Q: What does r2SCAN+rVV10//rev-vdW-DF2 give for adsorbed CH2NH on the Si termination of C49-TiSi2(021) (indexed with a < c < b) (remark: the same calculation in rev-vdW-DF2 missed its lab check on binding energies; the surface itself rearranges)?
A: The adsorption Gibbs free energy ΔG_ads(T, p) at T = 200 °C and p = 10 Pa, harmonic approximation is -0.76 eV, the adsorption Gibbs free energy ΔG_ads(T, p) at T = 300 °C and p = 10 Pa, harmonic approximation is -0.49 eV and the adsorption Gibbs free energy ΔG_ads(T, p) at T = 400 °C and p = 10 Pa, harmonic approximation is -0.22 eV.

Task: estimate the rev-vdW-DF2 result for one Mg atom filling a monovacancy 4.5 Å beneath the Pd(111) surface.
Answer: Mg height above the topmost atoms of the clean surface -4.50 Å, distance of Mg from the ideal lattice position 0.01 Å, minimum Mg–Pd interatomic distance 2.75 Å, Bader charge of the magnesium atom 1.54 e and maximum displacement of the host atoms 0.03 Å

Task: estimate the DFT-r2SCAN result for the Σ9 (114)[1-10] symmetric tilt grain boundary in fluorite NiSi2 (remark: not checked against measurements; a lower structure may exist).
Answer: grain-boundary energy γGB 0.861 J m⁻² and interface excess volume per area 0.18 Å

Q: What does RPBE give for a single Rh adatom at an Si-substituted A-type step of Rh(111), with every second edge atom replaced by Si (remark: the same calculation in r2SCAN+rVV10 missed its lab check on metal adatoms; the adatom is metastable, as it's lower once it enters or rearranges the surface; the added element's arrangement is assumed)?
A: The ΔE_ads at the bottom of the step, from the free atom (negative for exothermic adsorption) is -4.844 eV.

Task: estimate the DFT-r2SCAN result for H_O (one H on an O site) in amorphous Ga2O3 (q = 0, H–Ga = 1.55 Å, nearest O at 2.61 Å from H) (remark: a learned potential made the glass).
Answer: q_Bader(H) -0.39 e

Q: What does r2SCAN+rVV10 give for wurtzite Al0.67Sc0.33N with Mg on 4.17% of the cation sites and Hf on 4.17% of the cation sites (stress-free, one quasi-random Al28Sc16Hf2Mg2N48 cell)?
A: The mean in-plane Born effective charge of Al (plane normal to c) is 2.66 e, the mean Z*zz of Al (z ∥ c) is 2.77 e, the mean in-plane Born effective charge of Sc (plane normal to c) is 2.99 e, the mean Z*zz of Sc (z ∥ c) is 3.25 e, the mean in-plane Born effective charge of Hf (plane normal to c) is 3.59 e and the mean Z*zz of Hf (z ∥ c) is 4.33 e.

Task: estimate the r2SCAN+rVV10 on rescaled r2SCAN geometries result for sulfur trapped by the copper vacancy in copper dialuminide in No. 140 (S coordinated by 5 Al and 1 Cu, one Al displaced from its own site onto the Cu sublattice, vacancy formation energy included, S referenced to S2 gas and removed Cu to elemental Cu) (remark: not checked against measurements).
Answer: solution energy without ZPE correction 0.26 eV and ZPE-corrected solution energy (ZPE from r2SCAN) 0.28 eV

Task: estimate the optB88-vdW//rev-vdW-DF2 result for Si2H6 adsorbed on Si-terminated Mo3Si(110) (remark: the same calculation in rev-vdW-DF2 missed its lab check; an adsorbate has partly split).
Answer: adsorption energy (negative values indicate binding) -1.53 eV and formation energy referenced to gas-phase SiH4 and H2 -1.40 eV

Task: estimate the PBEsol ΔSCF on r2SCAN+rVV10 geometries result for a surface O atom (bonded to H and 2 Al; accepting an H bond from O, donating an H bond to F; 2.4 Å below the adsorbate-free surface's top heavy atom) beside reacted MoF6 (split into F5MoO (with O from the slab, with no bond to the surface) and F (on Al)) on amorphous Al2O3 surface at a coverage of 7.2 OH per nm² (adsorbate coverage of 0.90 per nm²) (remark: its lab check passed, but had no case like this; one small patch, and a learned potential made the glass; the surface is metastable, as it has a lower form; includes a rearrangement of the slab; other products may be lower).
Answer: O 1s core-electron binding energy (CEBE) from the adsorbate-free substrate's vacuum level on a scale anchored to one measured line 538.51 eV and oxygen 1s core-electron binding energy shift (ΔCEBE) from the same level in the substrate 2.47 eV

Q: What does DFT-r2SCAN give for an O atom (bonded to 4 In; 2.87 Å from the defect) at interstitial H (charge +1; as a hydroxyl; nearest metals Zn at 2.2 Å, In at 2.6 Å, In at 2.7 Å, In at 2.8 Å and In at 2.9 Å) in a-In–Ga–Zn–O with cation ratio In:Ga:Zn = 10:1:1 (remark: not checked against measurements; a learned potential made the glass; without the cell's charged background, about 0.2 eV higher per unit of positive charge; with the core hole its sign may differ)?
A: The initial-state O 1s core-level binding energy shift relative to the O average in the defect-free film is 0.04 eV and the initial-state oxygen 1s core-electron binding energy minus that of the same atom without the defect is 0.09 eV.

Q: What does r2SCAN ΔSCF give for arsenic-site oxygen paired with gallium-site silicon (O_As–Si_Ga) in gallium monoarsenide (charge +2, atom: O with 1 Si at 1.63 Å and 1 Ga at 1.99 Å, part of the defect) (remark: such values missed their lab check; one k-point can split like atoms by about 0.3 eV)?
A: The ΔEB(O 1s) relative to O_As (q = +1) is 0.31 eV, the initial-state component of the O 1s XPS chemical shift, referenced to oxygen substituting for arsenic in the +1 charge state is -0.28 eV and the core-hole screening contribution to the O 1s binding-energy shift with respect to substitutional O_As with charge +1 is 0.59 eV.

Q: What does transition-state theory on r2SCAN+rVV10 (no better than guessing on published processes) give for the initial uptake of MoCl5 after the inhibitor 1-hexyne (100 Pa; a layer with a one-molecule gap in each cell wherever it stays) on bare molybdenum(110) versus amorphous SiO2, OH coverage 4.1 nm⁻² (P_prec = 10 Pa) (remark: this method missed its lab check on sticking probabilities; first steps on ideal surfaces, not a film's selectivity; one patch of a glass that a learned potential made; the slab has a lower form; this approach missed its lab check on selectivity; uptake on Mo(110) is rough; uptake on SiO2 may be too low)?
A: The log10[uptake rate on Mo(110) / uptake rate on SiO2] at 250 °C is 1.0.

Task: estimate the r2SCAN+rVV10//rev-vdW-DF2 result for SiI adsorbed on Co/Si-terminated CoSi(100) (remark: the same calculation in rev-vdW-DF2 missed its lab check; some starts fell apart, so it may be short-lived; the slab's lower magnetic state isn't used).
Answer: ΔEf (vs. SiH4(g), HI(g), H2(g)) -2.08 eV

Q: What does ωB97M-V//ωB97X-D3(BJ) give for gaseous CdI2 (name: cadmium diiodide) (remark: not checked against measurements; probably a little low, as the bonds to iodine come out too short)?
A: The vertical electron affinity is 0.60 eV and the vertical photodetachment energy of the anion is 2.44 eV.

Q: What does DFT-r2SCAN give for nitrogen in an interstitial position (N_i) in zinc monoxide (charge state +3) (remark: metastable, as the same atoms form a lower defect)?
A: The avg. Bader charge (2 O sites, 3.0 Å from defect center) is -1.26 e, the O Bader charge (one atom, 3.4 Å from the defect center) is -1.24 e, the Zn Bader charge (one atom, 3.6 Å from the defect center) is 1.30 e, the O Bader charge (one atom, 3.7 Å from the defect center) is -1.25 e and the avg. Bader charge (2 Zn sites, 4.1 Å from defect center) is 1.24 e.

Q: What does harmonic transition-state theory on optB88-vdW//rev-vdW-DF2 give for the reaction MoH2Cp2* + H* → MoHCp2* + H2* on Mo(111) (remark: the same calculation in rev-vdW-DF2 missed its lab check on barriers; the barrier may be far too high, as the path may not begin at the reactant's lowest pose)?
A: The log10(kf/s⁻¹) at 200 °C, per site at unit coverages is -0.1, the log10(kf/s⁻¹) at 300 °C, per site at unit coverages is 2.2, the log10(kf/s⁻¹) at 400 °C, per site at unit coverages is 3.9 and the log10 of the site-normalized backward rate constant in s⁻¹ at unit coverages, 300 °C is -4.3.